Computed values

low quartz (silicon dioxide), (0001) facet, 7.3 Å thin film by HSE06@PBE => calculated Eg 5.6 eV; vs observed: bulk SiO2 (quartz, P3121): band gap 9.0 eV (approximate)
intermetallic Cu9ZnGa2 (space group P4/mmm, tetragonal) by SOGGA => DOS within ~0.4 eV of EF 0.292 states/eV per atom
rutile-type iridium dioxide(101), 10.3 Å thin film by r2SCAN+D3(BJ) => surface energy γ 2.2 J m⁻²
palladium platinum tin sulfide PdPtSn2S8 (space group P-1, triclinic) by DFT (LDA) (remark: doubtful: it includes the strain energy of another functional's geometry) => ΔEf -0.5 eV atom⁻¹